crystal & space group & system & theory & remark & result & experiment \\
\hline
4H-SnS2 & P63mc & sheet, 2 layers & HSE06@PBE & - & E_vac − E_VBM 7.27 eV & SnS2 (P-3m1): ionisation energy = 6.44 eV (single crystal, 300 K, slight surface contamination, possible band bending, XPS) \\
Y2TaNbO8 & Immm & - & LDA & - & hole conductivity effective mass (directional harmonic mean) 2.315 m₀ & - \\
Si₈GeCSn₆ & Amm2 & - & SCAN & doubtful: it includes the strain energy of another functional's geometry & mixing enthalpy with respect to Pmm2 Si₄GeSn₃ and Pmm2 Si₄CSn₃ -5.155 meV/atom & - \\
NbS₂Cl₂ & C2/m & - & PBE & - & theoretical widest gap in the density of states around E_F 1.383 eV; theoretical electronic gap between occupied and empty levels 1.383 eV & band gap = 1.89 eV (single crystal, 298 K, indirect, optical absorption) \\
titanium iridium platinum silicide Ti₂IrPtSi₄ & Pm & - & r2SCAN & - & electronic density of states near the Fermi level (within about 0.4 eV) 0.409 states/eV per atom & - \\
TiSSe & P6₃mc & two-dimensional structure, N = 3 layers & PBE+D3(BJ) & doubtful & workfunction 5.38 eV & - \\
ordered Mg₀.₅Zn₀.₅O & R3̄m & (101̄0) slab, 3.5 Å thick & PBE+D3(BJ) & - & E_vac − E_VBM 5.11 eV & - \\
NbW2S6 & Cm & sheet, 1 layer & rev-vdW-DF2 & - & electronic density of states near the Fermi level (within about 0.2 eV) 0.360 states/eV per atom & - \\
FeNi & Pm-3m & - & PET-OMat-S (machine-learned potential) & doubtful: the cell and its end members may not have kept one structure & mixing energy relative to Fe and Ni in the Im3̄m structure 37.39 meV/atom & - \\
WCrN2 & P3m1 & - & PET-OMat-S (machine-learned potential) & - & V/N 9.4 Å³ per atom & - \\
rhodium & P6₃/mmc & neutral O interstitial (Oᵢ), 36-atom supercell, referenced to the pure elements & PBEsol & - & ΔE_f 1.45 eV & - \\
cesium cadmium arsenide CsCd₄As₃ & R3̄m & (112̄0) slab, 9.0 Å thick & PBEsol & - & theoretical minimum vertical band gap 0.201 eV & - \\
AgGaAsBr & Cc & (010) slab, 12.5 Å thick & SevenNet-0 (machine-learned potential) & - & γ_surf 0.11 J/m2 & - \\
ordered In₀.₅Ga₀.₅S & P6₃mc & two-dimensional structure, N = 2 layers & rVV10 & - & effective mass of electrons 0.20 m₀ & - \\
cubic sodium tungstate & - & substitutional Mo impurity at the W site (MoW), 1 in every 4 substituted & LDA & doubtful: it includes the strain energy of another functional's geometry & substitution energy 0.44 eV & - \\
wurtzite zinc sulfide & P6₃mc & substitutional P impurity at the S site (PS), 1 in every 18 substituted & r2SCAN & - & substitution energy 2.72 eV & - \\
In3GaSbP3 & Amm2 & - & PBEsol & - & K_0 63 GPa & - \\
potassium platinum nickel hydride K₄PtNiH₄ & P4/mmm & (110) slab, 11.4 Å thick & PBE & - & EA 2.03 eV & - \\
silicon carbide & P3m1 & (112̄0) slab, 4.6 Å thick & optB88-vdW & - & workfunction 5.11 eV & SiC (phase not stated): work function = 4.4 eV \\
1T-HfSe2 & P-3m1 & - & GLLB-SC & - & effective mass of electrons 0.47 m₀ & - \\
cuprite cuprous oxide & - & substitutional Mn impurity at the Cu site (MnCu), 1 in every 16 substituted & r2SCAN & - & total spin magnetic moment of the cell 4.033 μB; maximum spin magnetic moment on a single atom 3.372 μB & - \\
yttrium tantalate & P2₁ & neutral Y interstitial (Yᵢ), 24-atom supercell, referenced to the pure elements & RPBE & doubtful: it includes the strain energy of another functional's geometry & ΔE_f 4.40 eV & - \\
ordered In₀.₅Ga₀.₅P₀.₅As₀.₅ & Cm & (010) slab, 8.2 Å thick & HSE06@PBE & - & theoretical minimum vertical band gap 1.891 eV & - \\
GaAlBi2 & P1 & Sb substituting for Bi (site 6 of 6), 1 in 12 & r2SCAN & - & theoretical electronic gap between occupied and empty levels 0.028 eV & - \\
ordered Mg₀.₇₅Zn₀.₂₅GeO₃ & C2 & - & LDA+U & doubtful: it includes the strain energy of another functional's geometry & mixing enthalpy with respect to C2/c MgGeO₃ and C2/c ZnGeO₃ -1.732 meV/atom & - \\
K2CaC2O6 & R-3m & Sr substituting for K, 25% Sr & revPBE+D3(BJ) & - & theoretical widest gap in the density of states around E_F 2.408 eV; theoretical electronic gap between occupied and empty levels 0.802 eV & - \\
ordered InSe₀.₅S₀.₅ & R3m & two-dimensional structure, layer number N = 1 & PBE+D3(BJ) & - & formation energy from the elements -0.48 eV/atom & - \\
Al₂NP & P3m1 & (112̄0) slab, 7.0 Å thick & HSE06 & - & theoretical minimum vertical band gap 2.390 eV & - \\
Ge₇Si₅ & R3 & - & SCAN & doubtful: it includes the strain energy of another functional's geometry & formation energy from the elements 0.04 eV/atom & - \\
ordered Sn₀.₅Si₀.₅SSe & C2 & - & MACE-MPA-0 (machine-learned potential) & - & V/N 28.2 Å³ per atom & - \\
NbSeSI₂ & - & two-dimensional structure & LDA+SOC & - & EA 4.04 eV & - \\
rhenium silver chloride ReAg₂Cl₆ & R3̄ & neutral vacancy on the Ag sublattice (VAg), simulation box of 36 atoms & rVV10 & not the ground state & total spin magnetic moment of the cell 11 μB; maximum spin magnetic moment on a single atom 1.632 μB & - \\